Relaxed structures from a DFT study of these cases:
- a Si dangling bond (backed by three Si) with N in place of the Si near the interface of Si2N2O on Si(001)
- a Si dangling bond (backed by three Si) near the interface of Si2N2O on Si(001)

They can include metastable forms and reference structures, such as a clean host or a free molecule. Learned potentials proposed many of the starting structures, and made any amorphous part.

A periodic cell (H7N51O25Si160, charge -2), relaxed in r2SCAN:
243
Lattice="11.5491 0 0 0 11.5491 0 -0.0578 0.2343 28.0609" pbc="T T T"
O 7.345 7.474 0.121
N 11.298 0.225 0.191
N 3.52 3.283 0.393
Si 9.529 4.004 0.699
Si 6.523 11.472 0.692
N 11.09 6.989 0.799
Si 1.358 0.251 0.911
Si 5.118 3.691 0.941
Si 1.146 7.506 0.877
Si 5.882 7.629 0.891
Si 9.665 0.054 1.045
Si 2.096 3.976 1.184
Si 10.087 6.058 1.797
Si 1.733 9.662 1.965
Si 5.828 1.807 2.126
Si 9.585 9.537 2.118
Si 5.921 9.646 2.122
Si 9.522 2.106 2.212
Si 5.684 5.701 2.204
Si 1.663 2.024 2.414
Si 2.032 5.93 2.409
Si 7.872 5.927 3.285
Si 3.791 9.708 3.312
Si 3.805 1.899 3.486
Si 11.463 9.699 3.509
Si 7.645 2.045 3.592
Si 0.021 5.758 3.625
Si 7.769 9.727 3.574
Si 11.338 2.023 3.73
Si 3.925 5.896 3.709
Si 7.726 4.048 4.813
Si 7.691 7.753 4.847
Si 3.786 11.552 4.85
Si 7.647 0.093 4.931
Si 3.865 3.858 4.881
Si 11.528 7.767 4.889
Si 3.869 7.889 4.898
Si 11.464 11.566 4.947
Si 11.49 3.923 5.046
Si 5.798 3.959 6.215
Si 1.915 7.795 6.244
Si 1.88 0.062 6.254
Si 5.709 0.089 6.25
Si 9.557 0.056 6.314
Si 1.942 3.887 6.266
Si 9.546 3.945 6.316
Si 5.788 7.823 6.263
Si 9.595 7.757 6.264
Si 1.92 1.985 7.633
Si 5.752 2.037 7.596
Si 9.576 2.002 7.648
Si 1.933 5.835 7.59
Si 5.736 5.861 7.609
Si 1.899 9.704 7.635
Si 5.763 9.739 7.642
Si 9.583 5.853 7.667
Si 9.572 9.68 7.661
Si 3.842 2.045 8.985
Si 7.651 2.003 8.999
Si 11.526 2.009 8.979
Si 0.006 5.811 8.965
Si 3.821 5.831 8.991
Si 7.647 5.84 9.009
Si 3.831 9.728 9.001
Si 7.657 9.727 9.038
Si 11.526 9.698 9
Si -0.017 0.101 10.349
Si 0.002 7.732 10.31
Si 3.823 7.766 10.317
Si 7.642 7.77 10.345
Si 3.842 0.14 10.352
Si 7.662 0.121 10.4
Si -0.009 3.909 10.384
Si 3.806 3.923 10.408
Si 7.655 3.905 10.396
Si 9.611 7.737 11.627
Si 9.617 0.111 11.72
Si 1.915 0.175 11.71
Si 5.718 7.732 11.698
Si 1.916 7.77 11.684
Si 5.729 0.133 11.766
Si 1.887 3.915 11.81
Si 5.728 3.889 11.782
Si 9.607 3.9 11.751
Si 9.626 9.662 12.945
Si 1.906 9.754 12.948
Si 5.695 9.682 12.983
Si 5.744 5.823 13.109
Si 1.917 5.886 13.113
Si 9.573 5.867 13.051
Si 5.72 2.018 13.249
Si 9.656 1.989 13.172
Si 1.889 2.007 13.254
Si 7.668 9.551 14.206
Si 3.772 9.706 14.338
Si 0.001 9.833 14.28
Si 11.489 6.003 14.389
Si 7.733 1.946 14.525
Si 3.849 5.81 14.508
Si 7.675 5.785 14.466
Si 3.788 1.993 14.706
Si 11.517 2.048 14.689
Si 7.658 11.376 15.598
Si 3.775 7.812 15.723
Si 7.599 7.756 15.735
Si -0.022 8.007 15.673
Si 0.002 4.2 15.85
Si 7.82 3.897 15.904
Si 3.795 11.448 15.913
Si 11.439 11.5 15.946
Si 3.808 4.012 16.088
Si 9.556 8.229 16.916
Si 5.845 10.701 16.903
Si 1.854 7.873 17.091
Si 5.65 8.182 17.066
Si 5.898 3.678 17.232
Si 9.364 11.127 17.173
Si 9.737 4.428 17.323
Si 1.8 4.651 17.33
Si 1.827 11.109 17.267
O 9.285 1.013 18.013
N 1.689 6.31 18.038
N 1.906 9.451 17.995
N 9.097 9.598 18.062
N 6.086 2.2 18.267
H 10.074 3.359 18.287
O 5.319 7.27 18.435
O 1.494 3.502 18.485
Si 9.771 6.589 18.472
N 1.929 0.658 18.616
N 6.314 4.701 18.631
Si 6.151 0.5 18.738
N 8.26 7.162 19.101
Si 1.726 2.207 19.423
Si 5.503 5.983 19.433
Si 8.85 1.46 19.5
Si 6.647 3.269 19.51
Si 8.297 8.857 19.492
N 4.852 11.214 19.616
Si 3.31 0.343 19.731
Si 1.12 6.556 19.697
N 11.022 7.045 19.655
Si 1.654 9.459 19.702
N 7.495 0.483 19.886
H 7.915 6.681 19.927
O 6.813 9.392 19.949
N 3.374 2.055 19.964
N 8.244 3.021 19.976
N 4.112 5.137 20.003
O 0.073 9.655 20.036
N 2.105 7.916 20.355
O 10.124 1.169 20.454
N 2.509 10.633 20.63
Si 4.123 3.411 20.672
Si 10.843 8.401 20.734
O 5.716 3.12 20.847
N 1.349 5.303 20.782
O 6.267 6.487 20.838
Si 5.509 10.02 20.771
N 0.807 2.482 20.931
N 9.226 8.795 20.953
Si 3.003 5.47 21.255
N 4.724 8.599 21.449
Si 7.489 0.344 21.608
Si 10.848 2.066 21.607
Si 8.43 3.267 21.698
O 10.042 3.496 21.785
Si 1.352 3.883 21.793
Si 3.072 8.137 21.834
N 3.068 3.875 21.884
N 6.017 11.154 22.002
H 7.696 4.448 22.133
Si 5.907 7.457 22.126
O -0.029 8.187 22.196
Si 2.407 10.785 22.313
N 8.713 10.985 22.342
N 8.031 1.776 22.501
N 3.063 6.583 22.524
Si 8.685 9.302 22.498
O 3.601 0.196 22.723
N 7.17 8.48 22.757
O 1.07 11.452 22.867
N 2.584 9.263 23.021
Si 5.117 0.348 23.236
N 10.74 1.43 23.228
Si 9.129 0.718 23.434
N 5.127 2.06 23.398
N 0.789 4.234 23.397
H 6.004 2.555 23.498
N 5.39 6.397 23.479
H 6.828 8.755 23.679
Si 11.085 8.06 23.76
Si 0.804 1.113 23.928
O 7.952 6.075 23.903
N 10.517 6.487 23.941
N 9.729 9.123 23.924
N 2.16 2.173 23.991
Si 3.782 5.984 24.01
Si 3.821 2.62 24.332
Si 11.283 5.06 24.361
N 3.476 4.339 24.466
Si 6.527 5.973 24.638
Si 2.155 9.341 24.686
Si 1.848 3.765 24.759
N 5.394 11.362 24.82
Si 9.212 5.949 24.868
N 0.863 8.169 24.852
N 8.499 11.555 24.911
N 9.854 4.344 25.007
H 1.684 10.664 24.951
H 5.267 10.405 25.119
O 6.526 4.465 25.223
Si 9.204 10.034 25.301
N 3.222 6.823 25.398
O 0.549 0.722 25.479
N 0.794 5.383 25.742
O 6.458 7.11 25.801
O 3.364 9.315 25.829
Si 1.517 6.917 25.853
N 4.108 2.061 25.982
Si 5.407 0.977 26.084
N 6.851 1.959 26.132
O 8.079 9.191 26.125
N 9.771 1.724 26.307
O 8.963 6.72 26.276
O 10.419 10.485 26.279
Si 8.236 0.975 26.391
N 1.65 3.185 26.395
Si 9.752 3.414 26.44
Si 10.961 0.476 26.578
Si 6.874 3.624 26.603
Si 7.719 7.708 26.645
Si 3.492 7.935 26.712
Si 2.943 2.376 27.195
N 8.372 3.908 27.343
Si 0.816 4.383 27.293
N 1.935 7.55 27.4
O 5.431 11.663 27.467
O 5.772 4.224 27.579
N 10.797 3.956 27.655
O 2.411 0.948 27.823
O 4.688 8.012 27.757
N 8.11 0.301 28.014

A periodic cell (H7N51O25Si160, charge -2), relaxed in r2SCAN:
243
Lattice="11.5491 0 0 0 11.5491 0 -0.0578 0.2343 28.0609" pbc="T T T"
O 7.331 7.524 0.113
N 11.368 0.274 0.156
N 3.487 3.362 0.379
Si 6.56 11.461 0.677
Si 9.458 3.932 0.781
Si 1.411 0.348 0.908
Si 5.091 3.709 0.946
Si 5.873 7.628 0.89
Si 1.156 7.954 0.888
N 11.048 8.29 0.896
Si 9.746 11.508 0.983
Si 2.058 4.063 1.165
Si 10.158 9.358 1.885
Si 9.443 5.953 2.022
Si 5.823 1.796 2.101
Si 6.052 9.616 2.123
Si 1.998 9.845 2.052
Si 9.539 1.971 2.218
Si 5.565 5.697 2.219
Si 1.803 6.07 2.299
Si 1.665 2.105 2.412
Si 8.049 9.43 3.363
Si 3.979 9.759 3.384
Si 3.806 1.909 3.478
Si 7.629 5.653 3.473
Si 11.336 5.791 3.501
Si 7.647 1.901 3.583
Si 3.728 5.937 3.634
Si 0.156 9.747 3.584
Si 11.347 2.029 3.733
Si 3.802 3.887 4.844
Si 7.7 7.624 4.844
Si 7.771 11.42 4.791
Si 7.62 3.828 4.934
Si 11.535 7.749 4.865
Si 3.872 7.878 4.896
Si 3.864 11.584 4.883
Si 11.522 0.058 4.99
Si 11.441 3.975 4.986
Si 1.888 3.876 6.234
Si 1.916 7.76 6.238
Si 5.824 11.554 6.2
Si 5.699 3.876 6.259
Si 9.53 3.899 6.316
Si 9.606 7.718 6.258
Si 5.795 7.766 6.253
Si 1.94 11.598 6.275
Si 9.584 11.558 6.3
Si 5.753 1.944 7.593
Si 1.919 1.977 7.627
Si 9.579 1.959 7.642
Si 1.938 5.804 7.586
Si 5.74 5.811 7.61
Si 1.898 9.671 7.631
Si 5.766 9.683 7.629
Si 9.588 5.813 7.662
Si 9.577 9.64 7.655
Si 3.84 1.979 8.983
Si 7.654 1.985 8.994
Si 11.527 1.97 8.977
Si 0.01 5.777 8.962
Si 3.825 5.793 8.988
Si 7.653 5.812 9.006
Si 3.832 9.687 8.993
Si 7.658 9.696 9.03
Si 11.527 9.668 8.999
Si 0.004 7.7 10.305
Si 3.825 7.729 10.313
Si 7.644 7.743 10.343
Si 3.824 0.091 10.359
Si 7.656 0.096 10.389
Si -0.006 3.874 10.38
Si 3.823 3.877 10.396
Si 7.663 3.882 10.397
Si -0.02 11.617 10.352
Si 9.613 7.713 11.625
Si 1.906 0.138 11.72
Si 1.917 7.742 11.681
Si 5.719 7.708 11.696
Si 9.609 11.638 11.717
Si 5.723 0.108 11.76
Si 1.897 3.879 11.798
Si 5.735 3.866 11.78
Si 9.613 3.877 11.752
Si 9.622 9.64 12.943
Si 1.9 9.721 12.955
Si 5.693 9.659 12.98
Si 5.746 5.801 13.109
Si 9.575 5.846 13.051
Si 1.92 5.855 13.104
Si 5.719 1.996 13.245
Si 9.653 1.968 13.172
Si 1.888 1.982 13.253
Si 7.664 9.531 14.204
Si 3.771 9.687 14.339
Si -0.005 9.813 14.283
Si 11.492 5.983 14.386
Si 7.73 1.93 14.527
Si 3.848 5.795 14.506
Si 7.676 5.768 14.467
Si 3.788 1.979 14.704
Si 11.515 2.032 14.688
Si 7.655 11.358 15.594
Si 7.594 7.741 15.738
Si 3.774 7.796 15.725
Si -0.027 7.988 15.674
Si 7.816 3.883 15.908
Si -0.001 4.186 15.852
Si 3.794 11.437 15.91
Si 11.436 11.487 15.944
Si 3.802 4 16.087
Si 9.55 8.215 16.918
Si 5.843 10.693 16.903
Si 1.851 7.868 17.09
Si 5.646 8.174 17.072
Si 5.889 3.678 17.233
Si 9.36 11.117 17.17
Si 9.735 4.418 17.327
Si 1.795 4.649 17.334
Si 1.827 11.11 17.265
O 9.276 1.009 18.003
N 1.686 6.307 18.043
N 1.906 9.449 17.989
N 9.094 9.588 18.061
N 6.078 2.2 18.269
H 10.079 3.35 18.291
O 1.488 3.515 18.501
Si 9.765 6.583 18.48
O 5.316 7.275 18.45
N 1.933 0.671 18.609
N 6.296 4.703 18.635
Si 6.151 0.501 18.734
N 8.256 7.155 19.114
Si 1.725 2.217 19.432
Si 5.496 5.987 19.448
Si 8.846 1.469 19.488
Si 6.635 3.271 19.512
Si 8.294 8.854 19.494
N 4.854 11.221 19.617
Si 3.313 0.352 19.725
Si 1.117 6.559 19.702
N 11.019 7.047 19.657
Si 1.655 9.458 19.695
N 7.496 0.488 19.881
H 7.916 6.68 19.947
O 6.812 9.395 19.948
N 3.37 2.063 19.975
N 8.236 3.028 19.968
N 4.103 5.149 20.024
O 0.073 9.658 20.026
O 10.128 1.185 20.436
N 2.106 7.918 20.355
N 2.51 10.637 20.613
Si 4.113 3.422 20.686
Si 10.841 8.409 20.731
N 1.339 5.321 20.806
Si 5.51 10.024 20.772
N 0.808 2.499 20.945
O 5.707 3.128 20.852
O 6.26 6.486 20.857
N 9.224 8.801 20.953
Si 2.997 5.484 21.279
N 4.724 8.604 21.452
Si 7.492 0.352 21.603
Si 10.843 2.079 21.595
Si 8.429 3.28 21.687
O 10.041 3.511 21.776
Si 1.338 3.905 21.812
Si 3.071 8.145 21.834
N 3.055 3.886 21.898
N 6.024 11.157 22.002
H 7.693 4.459 22.123
Si 5.901 7.465 22.142
O -0.027 8.206 22.191
Si 2.416 10.795 22.291
N 8.719 10.997 22.336
N 8.037 1.788 22.491
N 3.051 6.599 22.547
Si 8.684 9.314 22.498
O 3.61 0.214 22.688
N 7.169 8.49 22.763
O 1.073 11.457 22.84
N 2.591 9.282 23.008
Si 5.119 0.356 23.228
N 10.748 1.441 23.213
Si 9.135 0.733 23.424
N 5.153 2.069 23.39
N 0.787 4.262 23.445
H 6.04 2.547 23.485
N 5.372 6.42 23.51
H 6.829 8.772 23.685
Si 11.086 8.082 23.755
Si 0.816 1.117 23.897
O 7.942 6.079 23.908
N 10.518 6.507 23.939
N 9.73 9.144 23.92
N 2.198 2.158 23.969
Si 3.758 6.012 24.049
Si 3.864 2.638 24.332
Si 11.297 5.106 24.434
N 3.478 4.347 24.468
Si 1.87 3.711 24.711
Si 6.522 5.984 24.655
Si 2.173 9.374 24.671
N 0.861 8.226 24.841
N 5.371 11.377 24.818
Si 9.21 5.972 24.868
H 1.747 10.713 24.943
N 8.511 11.582 24.903
N 9.855 4.374 25.043
H 5.208 10.424 25.118
O 6.525 4.474 25.241
Si 9.216 10.061 25.298
O 0.574 0.749 25.449
N 3.175 6.822 25.456
O 6.463 7.13 25.808
O 3.417 9.327 25.779
N 0.679 5.52 25.863
Si 1.466 7.007 25.91
N 4.126 2.1 25.988
Si 5.407 0.981 26.094
N 6.854 1.956 26.147
O 8.097 9.217 26.128
N 9.791 1.762 26.31
O 8.967 6.748 26.275
O 10.432 10.533 26.265
Si 8.26 0.993 26.387
N 1.616 3.243 26.362
Si 9.742 3.455 26.485
Si 10.992 0.519 26.555
Si 6.86 3.624 26.62
Si 7.725 7.736 26.645
Si 3.474 7.982 26.722
Si 2.939 2.457 27.176
Si 0.773 4.424 27.292
N 8.344 3.889 27.383
N 1.887 7.735 27.414
O 5.453 11.639 27.461
O 5.753 4.231 27.585
N 10.758 4.018 27.726
O 2.444 1.021 27.799
O 4.666 8.01 27.771
N 8.153 0.27 27.993

A periodic cell (H7N51O25Si160, charge -1, net moment 1 μB), relaxed in r2SCAN:
243
Lattice="11.5491 0 0 0 11.5491 0 -0.0578 0.2343 28.0609" pbc="T T T"
O 7.336 7.43 0.111
N 11.32 0.196 0.194
N 3.5 3.311 0.368
Si 9.469 4.082 0.72
Si 6.53 11.466 0.682
Si 1.375 0.303 0.908
Si 5.098 3.692 0.93
Si 5.89 7.623 0.877
Si 1.49 7.745 0.878
Si 9.681 11.503 1.013
Si 2.076 4.004 1.153
N 9.786 7.785 1.591
Si 1.882 9.777 2.031
Si 5.817 1.803 2.111
Si 9.556 6.201 2.094
Si 5.953 9.633 2.117
Si 9.521 2.061 2.215
Si 5.557 5.705 2.201
Si 9.689 9.348 2.21
Si 1.659 2.066 2.418
Si 1.901 5.973 2.356
Si 3.879 9.747 3.375
Si 3.8 1.91 3.486
Si 7.614 5.81 3.462
Si 7.634 1.992 3.587
Si 11.426 5.806 3.553
Si 7.772 9.627 3.591
Si 0.033 9.688 3.557
Si 11.331 2.034 3.729
Si 3.797 5.915 3.696
Si 3.819 3.871 4.875
Si 7.647 3.935 4.899
Si 7.634 7.704 4.924
Si 11.526 7.753 4.914
Si 3.846 7.888 4.917
Si 3.814 11.585 4.884
Si 7.675 11.588 4.912
Si 11.454 3.96 5.005
Si 11.476 11.588 4.956
Si 1.889 0.056 6.264
Si 5.738 0.064 6.261
Si 1.897 3.89 6.253
Si 5.727 3.925 6.258
Si 9.532 3.936 6.32
Si 9.581 7.744 6.283
Si 1.904 7.779 6.274
Si 5.74 7.798 6.316
Si 9.565 11.589 6.319
Si 1.896 1.985 7.628
Si 5.741 2.005 7.618
Si 9.572 1.992 7.649
Si 1.925 5.818 7.606
Si 5.715 5.833 7.642
Si 1.883 9.697 7.648
Si 9.573 5.837 7.679
Si 5.742 9.725 7.667
Si 9.561 9.67 7.672
Si 3.819 2.018 8.985
Si 7.649 2.002 9.006
Si 11.515 1.997 8.988
Si -0.004 5.797 8.976
Si 3.804 5.809 9.016
Si 7.638 5.828 9.022
Si 3.81 9.719 9.02
Si 7.646 9.718 9.049
Si 11.514 9.689 9.012
Si -0.005 7.72 10.316
Si 3.813 7.753 10.328
Si 3.822 0.128 10.366
Si 7.653 0.116 10.403
Si 11.521 0.091 10.358
Si -0.015 3.896 10.392
Si 3.8 3.897 10.416
Si 7.653 3.897 10.408
Si 7.636 7.761 10.353
Si 9.606 7.727 11.632
Si 9.607 0.104 11.725
Si 1.901 0.164 11.723
Si 5.712 7.724 11.704
Si 1.907 7.759 11.692
Si 5.72 0.127 11.768
Si 1.881 3.897 11.816
Si 5.724 3.877 11.786
Si 9.604 3.891 11.76
Si 9.621 9.654 12.945
Si 1.9 9.742 12.953
Si 5.692 9.675 12.984
Si 5.742 5.812 13.111
Si 1.916 5.872 13.115
Si 9.571 5.859 13.056
Si 9.653 1.98 13.176
Si 1.882 1.996 13.263
Si 5.717 2.009 13.254
Si 7.666 9.543 14.205
Si 3.77 9.699 14.337
Si -0.004 9.826 14.28
Si 11.488 5.993 14.39
Si 7.732 1.938 14.527
Si 3.848 5.801 14.509
Si 7.674 5.777 14.467
Si 3.786 1.987 14.708
Si 11.512 2.041 14.693
Si 7.662 11.368 15.596
Si 7.603 7.75 15.734
Si 3.778 7.806 15.719
Si -0.021 7.999 15.668
Si 7.824 3.89 15.903
Si 0.001 4.192 15.851
Si 3.799 11.444 15.91
Si 11.439 11.495 15.942
Si 3.809 4.005 16.089
Si 9.561 8.222 16.914
Si 5.849 10.695 16.899
Si 1.857 7.87 17.082
Si 5.654 8.179 17.06
Si 5.903 3.671 17.226
Si 9.37 11.122 17.17
Si 9.74 4.423 17.326
Si 1.801 4.647 17.328
Si 1.829 11.109 17.257
O 9.294 1.011 18.007
N 1.69 6.308 18.03
N 1.909 9.45 17.981
N 9.108 9.593 18.058
N 6.097 2.196 18.264
H 10.079 3.352 18.286
O 5.325 7.269 18.43
O 1.494 3.509 18.492
Si 9.778 6.586 18.473
N 1.937 0.665 18.601
N 6.322 4.697 18.621
Si 6.166 0.498 18.73
N 8.27 7.16 19.103
Si 1.732 2.209 19.421
Si 5.511 5.978 19.419
Si 8.861 1.462 19.493
Si 6.655 3.268 19.505
Si 8.312 8.856 19.489
N 4.866 11.216 19.608
Si 3.324 0.347 19.708
Si 1.124 6.559 19.687
N 11.029 7.05 19.655
Si 1.664 9.459 19.687
N 7.509 0.481 19.881
H 7.923 6.679 19.927
O 6.827 9.391 19.94
N 3.381 2.054 19.958
N 8.253 3.021 19.973
N 4.117 5.133 19.987
O 0.086 9.659 20.032
N 2.118 7.915 20.339
O 10.135 1.171 20.45
N 2.524 10.637 20.605
Si 4.129 3.411 20.661
Si 10.857 8.408 20.734
O 5.722 3.122 20.842
N 1.349 5.312 20.782
O 6.279 6.475 20.824
Si 5.522 10.018 20.756
N 0.817 2.489 20.938
N 9.239 8.799 20.954
Si 3.009 5.47 21.235
N 4.745 8.592 21.433
Si 7.503 0.341 21.602
Si 10.855 2.07 21.6
Si 8.44 3.27 21.692
O 10.052 3.499 21.788
Si 1.353 3.899 21.791
Si 3.093 8.131 21.806
N 3.07 3.878 21.873
N 6.033 11.143 21.993
H 7.7 4.445 22.131
Si 5.927 7.45 22.107
O -0.013 8.208 22.199
Si 2.423 10.786 22.281
N 8.721 10.984 22.351
N 8.044 1.776 22.496
N 3.084 6.579 22.505
Si 8.7 9.3 22.5
O 3.617 11.736 22.72
N 7.188 8.468 22.755
O 1.077 11.432 22.848
N 2.599 9.263 22.978
Si 5.137 0.336 23.225
N 10.755 1.429 23.221
Si 9.142 0.723 23.426
N 5.158 2.048 23.383
N 0.81 4.257 23.425
H 6.035 2.547 23.454
N 5.418 6.374 23.454
H 6.829 8.752 23.668
Si 11.119 8.088 23.767
Si 0.811 1.088 23.908
O 7.988 6.061 23.905
N 9.746 9.135 23.935
N 2.188 2.135 23.973
Si 3.808 5.961 23.974
N 10.557 6.513 23.956
Si 3.859 2.603 24.314
N 3.494 4.315 24.447
Si 11.333 5.104 24.415
Si 6.554 5.964 24.618
Si 2.222 9.369 24.64
Si 1.88 3.7 24.7
N 5.423 11.368 24.816
Si 9.248 5.968 24.874
N 0.913 8.221 24.853
H 1.807 10.707 24.945
N 8.535 11.582 24.923
N 9.9 4.369 25.038
H 5.263 10.416 25.116
O 6.529 4.46 25.217
Si 9.209 10.043 25.308
N 3.267 6.805 25.366
O 0.549 0.703 25.462
O 3.501 9.315 25.706
N 0.757 5.505 25.832
O 6.483 7.109 25.774
Si 1.577 6.974 25.855
N 4.116 2.065 25.976
Si 5.418 0.976 26.085
O 8.08 9.203 26.137
N 6.861 1.961 26.161
O 8.993 6.746 26.282
O 10.412 10.488 26.31
Si 8.259 0.991 26.397
N 9.796 1.756 26.361
N 1.617 3.216 26.356
Si 9.765 3.454 26.477
Si 10.974 0.479 26.577
Si 6.87 3.635 26.603
Si 7.728 7.711 26.64
Si 3.62 7.957 26.61
Si 2.93 2.411 27.162
N 8.362 3.934 27.348
Si 0.806 4.426 27.272
N 2.082 7.651 27.361
O 5.433 11.65 27.465
O 5.768 4.238 27.58
N 10.777 4.066 27.706
O 4.767 8.062 27.699
O 2.398 0.987 27.797
N 8.125 0.26 28.002

A periodic cell (H7N51O25Si160, charge +2), relaxed in r2SCAN:
243
Lattice="11.5491 0 0 0 11.5491 0 -0.0578 0.2343 28.0609" pbc="T T T"
O 7.352 7.48 0.129
N 11.315 0.2 0.183
N 3.496 3.314 0.364
Si 9.476 4.054 0.7
Si 6.534 11.469 0.664
Si 1.364 0.335 0.88
Si 5.094 3.685 0.922
Si 5.889 7.626 0.87
Si 1.64 7.749 0.956
Si 9.69 11.513 0.986
Si 2.064 3.986 1.126
N 10.039 7.76 1.523
Si 5.816 1.799 2.114
Si 9.62 6.186 2.057
Si 5.949 9.632 2.111
Si 1.867 9.826 2.062
Si 9.52 2.06 2.224
Si 5.582 5.703 2.193
Si 9.75 9.317 2.178
Si 1.662 2.071 2.428
Si 1.881 5.91 2.39
Si 7.646 5.83 3.437
Si 3.892 9.732 3.385
Si 3.805 1.897 3.479
Si 7.794 9.592 3.548
Si 7.636 1.98 3.583
Si 11.418 5.804 3.593
Si 0.034 9.697 3.59
Si 11.333 2.022 3.73
Si 3.822 5.922 3.687
Si 3.814 3.867 4.869
Si 7.666 3.943 4.88
Si 7.647 7.697 4.923
Si 11.525 7.752 4.94
Si 3.841 7.88 4.929
Si 3.813 11.58 4.887
Si 7.702 11.56 4.889
Si 11.484 0.044 4.982
Si 11.452 3.945 5.024
Si 5.74 3.931 6.236
Si 5.755 11.593 6.238
Si 1.899 0.053 6.277
Si 1.906 3.887 6.258
Si 9.527 3.929 6.326
Si 9.579 7.747 6.294
Si 1.908 7.78 6.289
Si 5.749 7.796 6.31
Si 9.566 11.582 6.325
Si 1.9 1.98 7.636
Si 5.748 1.996 7.593
Si 1.919 5.814 7.613
Si 5.72 5.829 7.635
Si 9.571 1.985 7.654
Si 9.572 5.835 7.682
Si 1.888 9.695 7.66
Si 5.749 9.72 7.664
Si 9.565 9.67 7.682
Si 3.834 2.015 8.976
Si 7.644 2 9.001
Si 11.515 1.997 8.987
Si -0.008 5.795 8.978
Si 3.811 5.807 9.011
Si 7.637 5.824 9.022
Si 3.82 9.716 9.019
Si 7.647 9.716 9.05
Si 11.515 9.688 9.017
Si -0.006 7.721 10.314
Si 3.817 7.751 10.323
Si 7.637 7.76 10.35
Si 3.826 0.122 10.36
Si 7.651 0.113 10.399
Si 11.522 0.091 10.356
Si -0.018 3.894 10.388
Si 3.803 3.891 10.406
Si 7.649 3.895 10.404
Si 9.605 7.724 11.633
Si 9.606 0.107 11.723
Si 1.904 0.168 11.715
Si 5.715 7.717 11.704
Si 1.907 7.757 11.685
Si 5.721 0.128 11.769
Si 1.883 3.898 11.805
Si 5.724 3.876 11.786
Si 9.603 3.891 11.755
Si 1.901 9.742 12.938
Si 9.619 9.654 12.938
Si 5.693 9.673 12.979
Si 5.742 5.81 13.109
Si 1.916 5.87 13.104
Si 9.565 5.856 13.051
Si 5.712 2.005 13.249
Si 9.647 1.984 13.17
Si 1.882 2 13.252
Si 7.67 9.538 14.211
Si 3.763 9.699 14.334
Si 0 9.83 14.276
Si 11.489 5.991 14.384
Si 7.729 1.942 14.529
Si 3.842 5.803 14.506
Si 7.673 5.772 14.47
Si 3.779 1.993 14.706
Si 11.512 2.048 14.688
Si 7.649 11.371 15.587
Si 7.593 7.743 15.737
Si 3.774 7.806 15.713
Si -0.032 7.998 15.658
Si -0.006 4.194 15.845
Si 7.819 3.889 15.906
Si 3.796 11.446 15.898
Si 11.431 11.504 15.926
Si 3.804 4.007 16.082
Si 9.556 8.222 16.913
Si 5.84 10.695 16.901
Si 1.85 7.871 17.085
Si 5.643 8.177 17.067
Si 5.894 3.673 17.235
Si 9.363 11.122 17.176
Si 9.738 4.423 17.329
Si 1.795 4.654 17.332
Si 1.819 11.111 17.262
O 9.285 1.013 17.997
N 1.687 6.314 18.027
N 1.897 9.451 17.974
N 9.1 9.592 18.047
N 6.091 2.2 18.261
H 10.091 3.349 18.281
O 5.317 7.272 18.433
O 1.49 3.513 18.486
Si 9.775 6.584 18.479
N 1.933 0.668 18.595
N 6.31 4.701 18.623
Si 6.162 0.504 18.731
N 8.263 7.159 19.095
Si 1.728 2.213 19.419
Si 5.503 5.982 19.43
Si 8.856 1.468 19.487
Si 6.649 3.272 19.508
Si 8.302 8.852 19.489
N 4.862 11.216 19.599
Si 3.321 0.351 19.707
Si 1.121 6.563 19.693
N 11.026 7.051 19.651
Si 1.657 9.461 19.689
N 7.507 0.484 19.873
H 7.913 6.676 19.919
O 6.819 9.391 19.926
N 3.376 2.059 19.953
N 8.25 3.028 19.967
N 4.109 5.14 19.996
O 0.078 9.66 20.024
N 2.113 7.918 20.341
O 10.133 1.173 20.439
N 2.521 10.639 20.6
Si 4.122 3.415 20.663
Si 10.851 8.41 20.731
Si 5.517 10.015 20.75
O 5.715 3.123 20.844
N 1.345 5.318 20.787
O 6.273 6.477 20.836
N 0.814 2.491 20.935
N 9.232 8.796 20.949
Si 3.005 5.474 21.249
N 4.736 8.594 21.435
Si 7.501 0.343 21.593
Si 10.851 2.072 21.589
Si 8.44 3.278 21.687
O 10.053 3.503 21.784
Si 1.344 3.902 21.785
Si 3.087 8.134 21.811
N 3.062 3.877 21.879
N 6.032 11.141 21.984
H 7.702 4.453 22.133
Si 5.918 7.457 22.115
O -0.015 8.211 22.196
Si 2.424 10.789 22.276
N 8.719 10.985 22.344
N 8.043 1.779 22.487
N 3.068 6.585 22.523
Si 8.69 9.302 22.493
O 3.616 0.191 22.714
N 7.177 8.481 22.753
O 1.074 11.425 22.845
N 2.598 9.269 22.985
Si 5.138 0.332 23.214
N 10.755 1.431 23.215
Si 9.142 0.726 23.41
N 5.172 2.043 23.384
H 6.049 2.545 23.42
N 0.806 4.26 23.433
N 5.398 6.401 23.485
H 6.797 8.809 23.643
Si 11.109 8.091 23.759
Si 0.81 1.087 23.891
O 7.971 6.089 23.923
N 9.738 9.136 23.93
N 2.199 2.124 23.964
Si 3.791 5.971 23.992
N 10.548 6.516 23.955
Si 3.873 2.609 24.297
N 3.493 4.317 24.449
Si 11.32 5.106 24.416
Si 6.539 5.977 24.636
Si 2.205 9.384 24.638
Si 1.887 3.679 24.669
N 5.419 11.363 24.81
Si 9.239 5.98 24.876
N 0.897 8.235 24.861
N 8.535 11.581 24.915
N 9.883 4.373 25.037
H 1.803 10.721 24.954
H 5.276 10.408 25.109
O 6.528 4.465 25.224
Si 9.205 10.041 25.296
N 3.225 6.79 25.417
O 0.551 0.716 25.455
O 3.47 9.316 25.732
O 6.465 7.1 25.821
N 0.696 5.536 25.866
Si 1.528 6.987 25.865
N 4.123 2.07 25.969
Si 5.415 0.972 26.071
O 8.076 9.211 26.138
N 6.86 1.957 26.171
N 1.619 3.232 26.338
O 8.991 6.749 26.296
O 10.405 10.49 26.312
Si 8.257 0.986 26.375
N 9.789 1.754 26.363
Si 10.967 0.48 26.548
Si 9.758 3.451 26.463
Si 6.869 3.633 26.598
Si 7.729 7.72 26.64
Si 3.585 7.961 26.62
Si 2.934 2.423 27.134
Si 0.793 4.426 27.248
N 8.36 3.93 27.356
N 2.003 7.683 27.401
O 5.433 11.649 27.461
O 5.771 4.233 27.586
N 10.78 4.033 27.708
O 4.706 8.035 27.744
O 2.396 1.006 27.791
N 8.133 0.254 28.007
